Task: estimate the DFT (PBEsol) result for B2Mo5Si (Fmmm, no. 69).
Answer: density of states within about 0.4 eV of the Fermi energy 0.615 states/eV per atom

Q: What does DFT-LDA give for ScGe2InTe5 (P3m1)?
A: The density of states within about 0.4 eV of the Fermi energy is 0.283 states/eV per atom.

Task: estimate the r2SCAN meta-GGA result for a neutral Hf-site vacancy (VHf) (6-fold site) in epsilon-Hf3N2 (periodic cell with 35 atoms).
Answer: density of states within about 0.4 eV of the Fermi energy 0.386 states/eV per atom

Task: estimate the RPBE result for neutral W on the Mo site (WMo) in MoW (Cmme, no. 67) (periodic cell with 36 atoms).
Answer: density of states within about 0.4 eV of the Fermi energy 0.530 states/eV per atom

Task: estimate the SCAN result for F at the C position (FC) (site 1 of 2) in epsilon-CW2 (1 out of 9).
Answer: density of states within about 0.4 eV of the Fermi energy 0.552 states/eV per atom

Q: What does r2SCAN meta-GGA give for As at the Se position (AsSe) in HfS2Se2Ti (P2/m, no. 10) (with 25% arsenic)?
A: The density of states within about 0.4 eV of the Fermi energy is 0.253 states/eV per atom.

Task: estimate the r2SCAN+D3(BJ) result for Ga at the Sn position (GaSn) (site 2 of 4) in SSnTe (P3m1, no. 156) (with 25% gallium).
Answer: density of states within about 0.4 eV of the Fermi energy 0.316 states/eV per atom

Q: What does revPBE give for C at the N position (CN) (next to 6 Hf) in Hf3N5Zr2 (C2/m, no. 12) (1 out of 15)?
A: The density of states within about 0.4 eV of the Fermi energy is 0.293 states/eV per atom.

Q: What does DFT-LDA give for Cl at the S position (ClS) (site 3 of 4) in NbS4Se2W2 (Cm, no. 8) (with 12.5% chlorine)?
A: The density of states within about 0.4 eV of the Fermi energy is 0.186 states/eV per atom.

Q: What does DFT (PBE) give for a neutral Pt-site vacancy (VPt) in fluorite-type PtSn2 (periodic cell with 24 atoms) (remark: doubtful)?
A: The density of states within about 0.4 eV of the Fermi energy is 0.388 states/eV per atom.

Q: What does DFT (PBEsol) give for As at the Si position (AsSi) (next to 1 Co and 3 Ni) in Co2NiSi6 (P-3m1, no. 164) (1 out of 24)?
A: The density of states within about 0.4 eV of the Fermi energy is 0.239 states/eV per atom.

Q: What does DFT-LDA give for P at the N position (PN) in δ′-NTi2 (1 out of 10)?
A: The density of states within about 0.4 eV of the Fermi energy is 0.538 states/eV per atom.